Calculations on orthorhombic intermetallic EuPdAl4 in #63 with DFT-r2SCAN yield a ρ of 5.37 g/cm3, a cohesive energy of 4.01 eV/atom and a N(EF) of 0.337 per eV per atom.